Computed values

three-reactant thermal ALD of rhodium on the Rh(111) facet, with a [RhCl(PF3)2]2 dose, then an O2 dose, then a NH3 dose, doses: 10 Pa for 2 s then 100 Pa for 10 s then 100 Pa for 10 s, with 5 s purges by a mean-field microkinetic model on RPBE//rev-vdW-DF2 (worse than guessing on published processes) (remark: this model missed its lab check; no growth of Rh, with solid RhO2 favoured; that may be false, as this functional puts deposition too far uphill) -> net Rh growth per cycle at 200 °C 0.00 atoms/nm², net Rh growth per cycle at 300 °C 0.00 atoms/nm²